Computed values

Task: estimate the r²SCAN result for the fcc Rh Σ9 (221)[1-10] symmetrical tilt grain boundary containing Co (substitutional solute on the Rh site, 1.15 atoms nm⁻²).
Answer: minimum Co–Rh separation 2.42 Å, net Bader charge of the Co solute atom 0.42 e, solute-induced expansion normal to the boundary (relative to the clean boundary) -0.04 Å and Co solute magnetic moment 2.13 Bohr magnetons